Calculated properties

TASK predicts that V_P near the HfO2/InP(001) interface with In termination (interface 1 (HfO2 on the upper cation-terminated (001) face of InP), 8.0 Å into InP, bonded to 4 In) (remark: one site in one model; shallow levels aren't counted) has a thermodynamically stable charge state for EF at the InP valence band maximum of 1 e and a q (EF at InP CBM) of -1 e.